[r2SCAN meta-GGA] Hf2ZrTiN4 [C2/m], +2% uniaxial strain along [100]: cell volume per atom = 11.3 Å^3/atom
[DFT (PBEsol)] ordered Mg₀.₂Hg₀.₈S₀.₆Se₀.₄ [R3m, no. 160]: elastic constant C44 = 13.42 GPa, ν_VRH = 0.373, polycrystalline P-wave velocity = 3.316 km/s, v_t (polycrystal) = 1.491 km/s, Debye temperature (elastic) = 168.8 K
[MACE-MPA-0 (machine-learned potential)] ordered NbV₃Si₀.₅Ge₁.₅ [C2, no. 5]: G_Hill = 80.86 GPa, polycrystalline Young's modulus (Hill) = 208.7 GPa, ν_VRH = 0.291, polycrystalline P-wave velocity = 6.284 km/s, v_t (polycrystal) = 3.413 km/s, Debye temperature (elastic) = 462.8 K
[PET-OMat-S (machine-learned potential)] SnNi3S4 [P-43m]: G_Hill = 17.55 GPa, polycrystalline Young's modulus (Hill) = 46.13 GPa, elastic constant C11 = 71.27 GPa, elastic constant C12 = 26.58 GPa, elastic constant C44 = 14.92 GPa, ν_VRH = 0.315
[DFT (PBEsol)] Nb₅Ir₇ [Pmm2, no. 25], at p = 12 GPa (remark: doubtful: the average over energy may be far from the value at the Fermi level itself, and can even change the other way): electronic DOS in a window of about ±0.4 eV centered on the Fermi energy = 0.774 states/eV per atom
[DFT (PBEsol)] Zr2SeS [P21/m]: calculated electronic band gap = 0.00 eV
[r2SCAN meta-GGA] Pb₄SnSe₃Te₂ [I4mm, no. 107], under biaxial strain of -2% in the (001) plane: calculated electronic band gap = 0.62 eV
[r2SCAN+rVV10] Na₆AsPS₈ [Pm, no. 6], uniaxial [001] strain of +2%, laterally clamped: calculated lowest direct band-gap energy E_dir = 2.514 eV
[MACE-MPA-0 (machine-learned potential)] Fe₅CoRh₂ [P4₂/mmc, no. 131]: E_f = -0.03 eV/atom
[DFT (PBEsol)] Mn₃AsCl₂Br [Pm, no. 6], fixed Cd₃AsCl₂Br cell (remark: doubtful: the gap is so narrow that the bands may be crossed or inverted): calculated electronic band gap = 0.08 eV
[HSE06 hybrid DFT] HfZrAg [I4mm, no. 107] (remark: doubtful: it includes the strain energy of another functional's geometry): relative energy vs. the P4/nmm polymorph = -3.44 meV per atom
[HSE12s] MgPt₂ [Fd3̄m, no. 227]: electronic DOS in a window of about ±0.2 eV centered on the Fermi energy = 0.408 states/eV per atom
[GLLB-SC] CaK₂Se₂ [P3̄m1, no. 164], under biaxial strain of +1.6% in the (101̄0) plane: electron effective mass = 0.33 m₀
[DFT-LDA] TaMoReSe₆ [Cm, no. 8], strained +2.25% in shear between [001] and [010]: calculated lowest direct band-gap energy E_dir = 0.939 eV
[r2SCAN meta-GGA] Mg₃LuAl₂N₃O₃ [C2/m, no. 12]: cell volume per atom = 9.8 Å^3/atom
[r2SCAN+D3(BJ)] XeF₂ [Fm3̄m, no. 225] (remark: doubtful): calculated density = 4.705 g cm⁻³; vs observed: XeF2 (tetragonal, I4/mmm): density = 4.32 g/cm³ (calculated from crystal structure)